Compound & Symmetry & Method & Volume [Å³ per atom] \\
\hline
Mn$_{2}$Fe$_{2}$GeP & P$\bar{6}$ & r2SCAN & 12.2 \\
MnCoIrGe & R-3m & r2SCAN & 12.9 \\